Calculated properties

Crystal & System & Theory & Remark & log10 of the reaction probability at 250 °C \\
\hline
TiN(100) (clean surface) & reaction Mo(CO)6 → Mo(CO)5* + CO* at a full inhibitor layer of pyridine (bound by pyridine → C5H4N* + ½ H2; 4.5 per nm²), in-plane cell area 1.78 nm², pressure of the gas 10 Pa & transition-state theory on rev-vdW-DF2//r²SCAN+rVV10 & not checked against measurements; from a constrained structure, not a true saddle; the inhibitors move aside, over an unknown barrier; with estimated vibrations & -46.3 \\